We ran optB88-vdW on Lu2AgTl [Fm-3m] (at 4.5 GPa) and found that its average volume per atom is 23 A^3/atom. We ran DFT-r2SCAN on ReW [Cmmm, #65] (ε<sub>biax</sub> = +1% in the (100) plane) and found that its average volume per atom is 16 A^3/atom. We ran PET-OMat-S (machine-learned potential) on NiCo<sub>5</sub>Ta<sub>2</sub>Ti<sub>2</sub> [P4mm, #99] (+1% axial strain in the [001] direction) and found that its average volume per atom is 13 A^3/atom. We ran DFT-PBE on Ni<sub>2</sub>PtTiSi<sub>4</sub> [Pm, #6] and found that its average volume per atom is 14 A^3/atom.